First-principles data

At the PBE level, Mo1 O9 W2 (No. 65) (remark: doubtful: the cell and its end members may not have kept one structure) shows an energy of mixing ΔE_mix (reference states: WO3 and MoO3, both in space group P6/mmm) of 0.963 meV atom⁻¹.